DFT results

Within PET-OMAD-S (machine-learned potential), AlBPSb (Pm) (-3% biaxial strain in the (001) plane) is found to have a strain energy of 17.16 meV/atom and a ⟨σ_∥⟩ (tension positive) of -4.848 GPa. Within PBEsol, Ag1 In9 Ni5 (P31m, No. 157) (+2% (0001) biaxial strain) (remark: doubtful) is found to have a strain energy of 8.674 meV/atom. Within PET-OMAD-S (machine-learned potential), MoWPt4Si6 (Pm) (-3% biaxial strain in the (001) plane) is found to have a strain energy of 32.09 meV/atom and a ⟨σ_∥⟩ (tension positive) of -12.02 GPa. double perovskite Cs2NaYbCl6 (-1.2% (001) biaxial strain) was studied in r2SCAN (remark: 4f levels left out), where its strain energy equals 1.788 meV/atom and its ⟨σ_∥⟩ (tension positive) equals -0.674 GPa. Within r2SCAN+D3(BJ), As2 Se5 Sn2 (P-3m1, No. 164) (sheared by +1.5% between the [1-100] and [0001] axes) is found to have a strain energy of 0.407 meV/atom and a tangential stress of 0.347 GPa. Within PET-OMat-S (machine-learned potential), In7AlSb8 (Amm2) (-3% uniaxial strain along [010]) is found to have a strain energy of 4.983 meV/atom and a uniaxial stress σ (positive in tension) of -1.522 GPa. beryllium oxide (P4_2/mnm, No. 136) (+0.5% (001) biaxial strain) was studied in PBEsol, where its strain energy equals 0.373 meV/atom and its ⟨σ_∥⟩ (tension positive) equals 2.027 GPa. Within EAM (force field), Ag3 Co1 Ni4 (P4mm, No. 99) (-1.5% (100) biaxial strain) is found to have a strain energy of 2.460 meV/atom and a ⟨σ_∥⟩ (tension positive) of -2.016 GPa.